tetragonal Mn₂In₃ intermetallic (P4/m, tetragonal), on the lattice of Ti2In3 by PBEsol+DMFT => largest lasting moment of a d shell in the paramagnet 3.592 μB, largest instantaneous moment of a d shell 3.717 μB
tetragonal sodium scandium ruthenium oxide (Na₂ScRuO₆) (I4/mmm, tetragonal) by PBEsol+DMFT => largest lasting moment of a d shell in the paramagnet 0.295 μB, largest instantaneous moment of a d shell 1.724 μB, mass enhancement of the quasiparticles 1.161
trigonal S1 Te7 V2 W2 (P3m1, trigonal), +2% biaxial strain in the (0001) plane, other dimensions held by PBEsol+DMFT => largest lasting moment of a d shell in the paramagnet 0.828 μB, largest instantaneous moment of a d shell 2.034 μB, mass enhancement of the quasiparticles 1.826
orthorhombic Fe₅Pt₄Mn intermetallic (Pmmm, orthorhombic) by PBEsol+DMFT => largest lasting moment of a d shell in the paramagnet 2.791 μB, largest instantaneous moment of a d shell 3.208 μB
Ti4Ru2Fe4Ir2Zn3Ga (Fmm2), at 6 GPa by PBEsol+DMFT => largest lasting moment of a d shell in the paramagnet 1.384 μB, largest instantaneous moment of a d shell 2.107 μB, mass enhancement of the quasiparticles 1.957
rutile vanadium(IV) oxide (P4₂/mnm, tetragonal), +1.5% shear strain between [001] and [100] by PBEsol+DMFT => largest lasting moment of a d shell in the paramagnet 0.653 μB, largest instantaneous moment of a d shell 1.573 μB, mass enhancement of the quasiparticles 2.026
hexagonal Fe₃Sn intermetallic (P6₃/mmc, hexagonal), +0.5% uniaxial strain along [1-100] by PBEsol+DMFT => largest lasting moment of a d shell in the paramagnet 1.655 μB, largest instantaneous moment of a d shell 2.254 μB, mass enhancement of the quasiparticles 4.316
monoclinic Hf₂Co₇ intermetallic (C2/m, monoclinic) by PBEsol+DMFT => largest lasting moment of a d shell in the paramagnet 0.593 μB, largest instantaneous moment of a d shell 1.539 μB, mass enhancement of the quasiparticles 1.844
rhombohedral Ni₂AgSn₄ intermetallic (R3̄m, rhombohedral) by PBEsol+DMFT => largest lasting moment of a d shell in the paramagnet 0.042 μB, largest instantaneous moment of a d shell 0.950 μB, mass enhancement of the quasiparticles 1.109
Nb2Fe3Co (P63/mmc), at 8 GPa by PBEsol+DMFT => largest lasting moment of a d shell in the paramagnet 0.523 μB, largest instantaneous moment of a d shell 1.857 μB, mass enhancement of the quasiparticles 1.541
orthorhombic tantalum iron nitride (TaFeN₄) (P2₁2₁2, orthorhombic), on the lattice of FeRuN4 by PBEsol+DMFT => largest lasting moment of a d shell in the paramagnet 0.412 μB, largest instantaneous moment of a d shell 1.565 μB, mass enhancement of the quasiparticles 1.416
rhombohedral CrNiCo₄Al₂ intermetallic (R3̄m, rhombohedral) by PBEsol+DMFT => largest lasting moment of a d shell in the paramagnet 1.982 μB, largest instantaneous moment of a d shell 2.686 μB, mass enhancement of the quasiparticles 2.641
orthorhombic MnGeO₃ (manganese metagermanate) (Cmcm, orthorhombic) by PBEsol+DMFT (remark: not the ground state) => largest lasting moment of a d shell in the paramagnet 4.852 μB, largest instantaneous moment of a d shell 4.867 μB
tetragonal Br2 Fe2 O4 Sr3 (I4/mmm, tetragonal), on the lattice of Sr3Fe2O4Cl2 by PBEsol+DMFT => largest lasting moment of a d shell in the paramagnet 3.810 μB, largest instantaneous moment of a d shell 3.847 μB
trigonal strontium tantalum titanium oxide (Sr₃Ta₂TiO₉) (P3̄m1, trigonal), -0.8% uniaxial strain along [11-20] by PBEsol+DMFT => largest lasting moment of a d shell in the paramagnet 0.257 μB, largest instantaneous moment of a d shell 1.344 μB, mass enhancement of the quasiparticles 1.224
tetragonal MnRh₂In intermetallic (P4/mmm, tetragonal), -2% biaxial strain in the (001) plane by PBEsol+DMFT => largest lasting moment of a d shell in the paramagnet 3.966 μB, largest instantaneous moment of a d shell 4.072 μB